Simulation summary

With PBEsol, we obtain for a substitutional hafnium impurity at the lanthanum site (Hf_La) in Sr2La2O5 in Cmce, No. 64 (1 in 8) a total spin moment per cell of 1 μB and a maximum atom-resolved spin moment of 0.117 μB.
With r²SCAN+rVV10, we obtain for Na substituting for V in tetragonal LaVO4 in I41/amd (1 in 6) a total spin moment per cell of 2 μB and a maximum atom-resolved spin moment of 0.618 μB.
Calculations on a neutral Ga vacancy in InGaAl4As6 in P3m1 (48-atom cell) with LDA (remark: doubtful: the moment doesn't fit the electron count, so bands are partly filled on this k-mesh) yield a total spin moment per cell of 0.776 μB and a maximum atom-resolved spin moment of 0.167 μB.
Calculations on a neutral vacant manganese site (Va_Mn) (site 2 of 2) in MgMn2P2O8F2 in P1, No. 1 (30-atom cell) with LAK yield a total spin moment per cell of 9 μB and a maximum atom-resolved spin moment of 2.972 μB.
With r²SCAN+D3(BJ), we obtain for a substitutional arsenic impurity at the tellurium site (As_Te) in Mg2CdHgTe4 in I-4, No. 82 (1 in 16) (remark: doubtful) a total spin moment per cell of 0.307 μB and a maximum atom-resolved spin moment of 0.071 μB.
Calculations on a neutral Cu interstitial in K4PbF6 in R-3c (44-atom cell) with LDA yield a total spin moment per cell of 1 μB and a maximum atom-resolved spin moment of 0.422 μB.
With r2SCAN, we obtain for Li substituting for Ni in Cs2Ni3S4 in P63/mmc (1 in 12) (remark: doubtful: the moment doesn't fit the electron count, so bands are partly filled on this k-mesh) a total spin moment per cell of 0.871 μB and a maximum atom-resolved spin moment of 0.255 μB.
With HLE16, we obtain for a substitutional copper impurity at the aluminum site (Cu_Al) in B3 aluminium antimonide (1 in 27) (remark: doubtful) a total spin moment per cell of 1.976 μB and a maximum atom-resolved spin moment of 0.159 μB.
With PBEsol, we obtain for Co substituting for In in In2Si2O7 in C2/m (1 in 6) a total spin moment per cell of 4 μB and a maximum atom-resolved spin moment of 2.944 μB.
With rMS-RPBEl, we obtain for a substitutional yttrium impurity at the silver site (Y_Ag) in tetragonal AGS (1 in 16) (remark: doubtful: the moment doesn't fit the electron count, so bands are partly filled on this k-mesh) a total spin moment per cell of 1.579 μB and a maximum atom-resolved spin moment of 0.408 μB.
With r2SCAN, we obtain for Na substituting for Si in α-quartz SiO2 in P3221 (11.1% Na) (remark: doubtful: the cells may differ in a second way, such as a distortion that only some of them made, so their differences needn't come from the stated change) a total spin moment per cell of 1 μB and a maximum atom-resolved spin moment of 0.404 μB.
With rVV10, we obtain for a substitutional antimony impurity at the tin site (Sb_Sn) (next to 4 S and 2 Se) in HfSnS2Se2 in C2/m, No. 12 (1 in 4) (remark: doubtful: it relaxed to a cell whose proportions differ from the given one's by over 8%) a total spin moment per cell of 0.553 μB and a maximum atom-resolved spin moment of 0.068 μB.
With r²SCAN+rVV10, we obtain for a substitutional sulfur impurity at the oxygen site (S_O) (4-fold site) in SrNi2V2O8 in R-3, No. 148 (1 in 32) a total spin moment per cell of 0.000 μB and a maximum atom-resolved spin moment of 1.625 μB.
Calculations on a substitutional bismuth impurity at the tellurium site (Bi_Te) in Ga2S2Te in I41md, No. 109 (1 in 8) with LDA yield a total spin moment per cell of 1 μB and a maximum atom-resolved spin moment of 0.861 μB.
With LDA, we obtain for a substitutional cadmium impurity at the bismuth site (Cd_Bi) (next to 3 Bi) in Bi3Te2S in P-3m1, No. 164 (1 in 18) (remark: doubtful) a total spin moment per cell of 0.001 μB and a maximum atom-resolved spin moment of 0.000 μB.
Calculations on a neutral S vacancy (site 2 of 4) in Hf3VS8 in P2/m (24-atom cell) with r²SCAN+D3(BJ) (remark: doubtful) yield a total spin moment per cell of 1.425 μB.
With PBEsol+U, we obtain for a substitutional iron impurity at the aluminum site (Fe_Al) in rhombohedral BiAlO3 in R3c, No. 161 (1 in 8) a total spin moment per cell of 5 μB and a maximum atom-resolved spin moment of 4.132 μB.
Calculations on a substitutional aluminum impurity at the tin site (Al_Sn) (next to 3 Si and 1 Sn) in Sn5Ge7Si4 in P3m1, No. 156 (1 in 15) with LDA (remark: doubtful) yield a total spin moment per cell of 0.004 μB and a maximum atom-resolved spin moment of 0.000 μB.
With BEEF-vdW, we obtain for a neutral vacant iodine site (Va_I) (site 1 of 2) in PtBr2I2 in P-1, No. 2 (30-atom cell) a total spin moment per cell of 0.998 μB and a maximum atom-resolved spin moment of 0.209 μB.
Calculations on a neutral vacant hafnium site (Va_Hf) in Hf2Fe2Zn in P4/mbm, No. 127 (30-atom cell) with HSE06 (remark: doubtful) yield a total spin moment per cell of 25.38 μB.
Calculations on a substitutional vanadium impurity at the cadmium site in MgCdHgTe3 in P-4m2, No. 115 (1 in 4) with PBEsol+SOC (remark: doubtful: the moment doesn't fit the electron count, so bands are partly filled on this k-mesh) yield a total spin moment per cell of 2.843 μB, a maximum atom-resolved spin moment of 2.438 μB and a largest magnitude of the atomic orbital moment μL of 0.030 μB.
With r²SCAN+rVV10, we obtain for a neutral He interstitial in LiTl2FeF6 in Fm-3m (30-atom cell) a total spin moment per cell of 15 μB and a maximum atom-resolved spin moment of 4.161 μB.
With r²SCAN+rVV10, we obtain for a neutral vacant silver site (Va_Ag) in Ca2AgO6At in R3, No. 146 (40-atom cell) (remark: doubtful) a total spin moment per cell of 0.333 μB and a maximum atom-resolved spin moment of 0.058 μB.
With r²SCAN0, we obtain for a substitutional sulfur impurity at the arsenic site (S_As) (next to 4 Al) in GaAl2AsSb2 in P3m1, No. 156 (1 in 8) (remark: doubtful) a total spin moment per cell of 0.000 μB and a maximum atom-resolved spin moment of 0.000 μB.